Calculated properties

Crystal, System, Method, Remark, HOMO level of the slab's upper half relative to vacuum [eV], CBM of the slab's upper half vs. vacuum [eV]
"hydroxylated MgO(111), with 13.1 bridging OH per nm², after replacing 13.1 OH per nm² by Br", 0.92 nm² cell, HSE06//r2SCAN+rVV10, "a rebuilt layer, which a real surface needn't reach", -7.79, -2.71
"tetragonal SrTiO3(001) surface with TiO2 termination, bare to begin with, plus 9.9 adsorbed HF per nm²", 1.21 nm^2 surface supercell, r2SCAN+rVV10, "a rebuilt layer, which a real surface needn't reach", -7.33, -4.99